Computed values

We ran transition-state theory on r2SCAN+rVV10 on the reaction SiHCl3(g) → SiHCl2* + Cl* (dissociative adsorption) at two neighbouring top atoms (bare Si and bare Si) on otherwise hydrogen-terminated Si(111) surface (1.15 nm² cell) (remark: this method missed its lab check on barriers) and found that its log10 of the rate constant of crossing the barrier in s⁻¹ (from the adsorbed state, 800 °C) is 10.5. When the reaction cyclo[C(CHCH)CHCHCHCHCH]* → cyclo[C(CHC)CHCHCHCHCH]* + H* on Mo(111) is calculated with harmonic transition-state theory on RPBE//rev-vdW-DF2, the log10 of the forward rate constant in s⁻¹ (200 °C) is 9.4, the log10 of the forward rate constant in s⁻¹ (300 °C) is 10.1, the log10 of the forward rate constant in s⁻¹ (400 °C) is 10.5 and the log10 of the backward rate constant in s⁻¹ (300 °C, per site at unit coverages) is 3.9. When the gas-phase reaction SnMe3(OtBu) → SnMe3(OH) + Me2C=CH2 is calculated with PBE0-D3(BJ) (remark: not checked against measurements), the reaction enthalpy at 298 K is 64.2 kJ/mol and the reaction entropy at 298 K and 1 bar is 192 J/(mol K). When a Pd dopant on a Zn site in zincite (zinc monoxide) is calculated with DD-RSH-CAM (remark: less sure for a partly filled d or f shell; the host's gap may be too wide), the transition level above valence band (+1/0) is 2.07 eV, the transition level below conduction band (+1/0) is 1.87 eV, the transition level above valence band (0/-1) is 3.64 eV and the transition level below conduction band (0/-1) is 0.30 eV. We ran ωB97X-D3(BJ) on gaseous BrF4 (name: bromine tetrafluoride) and found that its zero-point energy is 0.226 eV, its lowest harmonic wavenumber is 137 cm-1 and its highest harmonic wavenumber is 626 cm-1. We ran RPBE on rescaled r2SCAN geometries on a freestanding (001) thin film (t = 1.07 nm) of titanium disilicide [Fddd, No. 70] (with a the shortest axis and c the longest, 5 atomic layers, with 5.1 H atoms/nm² adsorbed in an ordered layer on the top face) (remark: not checked against measurements) and found that its adsorption energy per H atom (against ½ H2, negative if bound, without zero-point energy) is -0.01 eV. When an O atom (neighbours Ga at 1.90 Å (which has 4 O), In at 2.14 Å (5 O), In at 2.19 Å (6 O); 3.43 Å from the defect) at an O vacancy (charge +1; the missing O was bonded to 1 In, 1 Ga and 2 Zn; nearest metals Ga at 1.9 Å, Zn at 2.2 Å, Zn at 2.2 Å, In at 2.4 Å and In at 3.5 Å) in non-crystalline In–Ga–Zn oxide with [In]:[Ga]:[Zn] = 3:2:1 is calculated with DFT (r2SCAN) (remark: not checked against measurements; a learned potential made the glass; it may ionize in a larger cell; this form is never the stable one in HSE06), the isotropic ¹⁷O hyperfine coupling is -71.0 MHz, the principal ¹⁷O hyperfine value (smallest in size) is -57.0 MHz, the principal ¹⁷O hyperfine value (middle in size) is -57.0 MHz and the principal ¹⁷O hyperfine value (largest in size) is -100 MHz. When CH3CHC adsorbed on N-terminated ε-TaN(10-11) is calculated with r2SCAN+rVV10//rev-vdW-DF2 (remark: the same calculation in rev-vdW-DF2 missed its lab check), the formation energy (against CH4(g) and H2(g)) is 2.09 eV. We ran PBE0-D3(BJ)/SMD//B3LYP-D4 with no outer waters on the aqueous conversion of [Cu(HPO4)(H2O)4] (square pyramidal, doublet, ligand bound by 1 phosphoryl O, protonated at phosphoryl O) to [Cu(HPO4)(H2O)3] (square pyramidal, doublet, ligand bound by 2 phosphoryl O, protonated at phosphoryl O) (balanced by liquid water; ligand, in any protonation state: phosphate) (remark: not checked against measurements) and found that its standard Gibbs energy change at 25 °C is 2.4 kJ/mol. We ran r2SCAN on HSE06 geometries on a Co dopant on a Ga site in hexagonal gallium mononitride (charge -1, spin 3/2, about C3v symmetry, nucleus: Ga with 4 N at 1.91 to 1.97 Å, 3.17 Å from the atom with the most spin, mean of 3 alike) and found that its quadrupole coupling eQVzz/h of ⁶⁹Ga is -12.7 MHz and its net spin on the atom (in its Voronoi cell) is 0.004 electrons. We ran B2GP-PLYP-D3(BJ)//ωB97X-D3(BJ) on gaseous IrHCl2 (name: dichlorohydridoiridium) (remark: not checked against measurements) and found that its vertical ionization energy is 9.66 eV, its adiabatic ionization energy is 9.62 eV, its vertical electron affinity is 2.80 eV, its adiabatic electron affinity is 2.95 eV and its anion vertical detachment energy is 3.18 eV. When initially bare Si0.5Ge0.5(100), with buckled dimers (p(2×2)), after adsorbing 3.3 HF per nm² (1.23 nm² cell) is calculated with r2SCAN+rVV10 (remark: from a provisional projection; one random arrangement of the alloy), the mean ICOHP of the intact back bonds to Ge, Si before the modification (surface Ge bonded to 1 H of the added atoms) is -4.74 eV and the mean ICOHP of the intact back bonds to Ge, Si after the modification (surface Ge bonded to 1 H of the added atoms) is -5.20 eV. When the reaction Pt(CH2CHCH2)2(g) + SiH4(g) → PtSi(s) + 2 CH3CHCH2(g) + H2(g) is calculated with rev-vdW-DF2 (remark: this method missed its lab check, putting depositions too far uphill), the electronic reaction energy is -3.43 eV, the reaction free energy with each gas at 1 bar (200 °C) is -4.09 eV, the reaction free energy with each gas at 1 bar (300 °C) is -4.25 eV and the reaction free energy with each gas at 1 bar (400 °C) is -4.41 eV. We ran r2SCAN on HSE06 geometries on the Al–H complex (Al_Hf–H_i) in m-hafnium dioxide (charge +1, spin 1/2, about C1 symmetry, nucleus: O with 3 Hf at 2.05 to 2.15 Å, 2.61 Å from the atom with the most spin) (remark: a lower, rearranged state exists; in a test radical the isotropic part was over 25% off the all-electron value) and found that its isotropic ¹⁷O hyperfine coupling a is -17.4 MHz and its axial ¹⁷O hyperfine coupling b (A∥ = a + 2b) is -17.3 MHz. When an O atom (bonded to 1 In, 1 Ga and 2 Zn at 1.92 to 2.23 Å) in non-crystalline In–Ga–Zn oxide with [In]:[Ga]:[Zn] = 2:1:3 (defect-free, quenched sample 1) is calculated with r2SCAN with semicore states (remark: such values missed their lab check; a learned potential made the glass; the sign means little, as η is near 1), the quadrupole coupling C_Q of ¹⁷O is 1.96 MHz. When (tert-butylimido)tris(dimethylamido)tantalum adsorbed on a-SiO2 (4.1 OH/nm²) (1.45 nm² cell) is calculated with ωB97M-V//r2SCAN+rVV10 (remark: not checked against measurements; one patch of a glass that a learned potential made; the slab has a lower form), the molecular adsorption energy (negative if bound) is -1.38 eV.